We ran HSE06-D3(BJ)//r2SCAN+rVV10 on the reaction Hf* + 4 F* + 3 HBr(g) → Hf vacancy + HfFBr3(g) + 3 HF(g) at a top Hf atom (originally bonded to 6 F) on (100) HfF$_4$ surface (simulation cell with a 1.52 nm² cross-section parallel to the surface) (remark: r2SCAN+rVV10 missed its lab check on which materials etch) and found that its overall energy of reaction per atom etched is 3.55 eV.
When the reaction Hf* + 4 F* + 4 NH3(g) → Hf vacancy + Hf(NH2)4(g) + 4 HF(g) at a top Hf atom (originally bonded to already come out onto the surface, 6.3 Å from its site, and has 6 F) on m-HfO$_2$($\bar{1}$11) fluorinated to 18.3 F per nm² (rebuilt surface structure, A$_{cell}$ = 1.31 nm²) is calculated with ωB97M-V//r2SCAN+rVV10 (remark: r2SCAN+rVV10 missed its lab check on which materials etch; the surface has many rebuilt forms, and lower ones may exist; the surface is metastable, as it has a lower form), the overall energy of reaction per atom etched is 7.78 eV.